{"compound": "Hg3Se2Te", "space_group": "Cc", "system": "arsenic substituting for tellurium (As_Te), 1 in 6", "method": "hybrid DFT (HSE06)", "remark": "doubtful: it includes the strain energy of another functional's geometry", "substitution energy E_sub [eV]": 1.40}
{"compound": "MgAlGaTe4", "space_group": "C2", "method": "DFT (PBEsol)", "directionally averaged hole effective mass (harmonic mean) [mₑ]": 0.320, "excess enthalpy over a mechanical mixture of I-4 MgGa2Te4 and I-4 MgAl2Te4 [meV/atom]": 2.634}
{"compound": "Ca3Cu8Ga3", "space_group": "P-1", "system": "Hf substituting for Ca (15-fold site), 1 in 6", "method": "DFT (r2SCAN)", "substitution energy E_sub [eV]": -0.17}
{"compound": "Ga2AlN2P", "space_group": "P63mc", "system": "silicon substituting for phosphorus (Si_P), 1 in 6", "method": "DFT (r2SCAN)", "mean density of states in a window of roughly ±0.4 eV centred on E_F [states/eV per atom]": 0.063}
{"compound": "(100) Hf2Ga2Al surface", "space_group": "Fdd2", "system": "9.3 Å film", "method": "DFT (PBEsol)", "calculated band gap E_g [eV]": 0.00}
{"compound": "Ca2Ir2InSn3", "space_group": "Cm", "method": "hybrid DFT (HSE06)", "mean density of states in a window of roughly ±0.4 eV centred on E_F [states/eV per atom]": 0.321}
{"compound": "Cs2TlCl5", "space_group": "I4mm", "system": "neutral thallium vacancy (V_Tl), 32-atom cell", "method": "DFT (PBEsol)", "calculated maximum bandgap in the neighbourhood of the Fermi energy [eV]": 0.980, "calculated energy gap between occupied and unoccupied states [eV]": 0.540}
{"compound": "PtAg4Cu3", "space_group": "Pmmm", "method": "hybrid DFT (HSE06)", "calculated band gap E_g [eV]": 0.00}
{"compound": "AsP3", "space_group": "R3", "system": "silicon substituting for arsenic (Si_As), 1 in 18", "method": "PET-OMat-S (machine-learned potential)", "substitution energy E_sub [eV]": 0.29}
{"compound": "Hf2Zr2VSe10", "space_group": "C2/m", "method": "DFT (r2SCAN)", "magnetization M [μB/atom]": 0.08}
{"compound": "ZrVB4", "space_group": "P6/mmm", "system": "niobium substituting for zirconium (Nb_Zr), 1 in 4", "method": "hybrid DFT (HSE06)", "mean density of states in a window of roughly ±0.4 eV centred on E_F [states/eV per atom]": 0.287}
{"compound": "HfCo4Ag", "space_group": "F-43m", "method": "DFT (r2SCAN)", "mean density of states in a window of roughly ±0.4 eV centred on E_F [states/eV per atom]": 0.927, "spin polarization near E_F [%]": -56.01, "largest local spin magnetic moment μ_spin [Bohr magnetons]": 1.758}